pristine (101) facet of anatase TiO₂, ligand transfer O* + SF4 → O-SF3* + F*, which hands F to a top Ti atom (originally bonded to 5 O), 1.55 nm² supercell by r2SCAN+rVV10 => length of the newly formed F-Ti bond in the product 1.80 Å, length of the newly formed S-O bond in the product 1.76 Å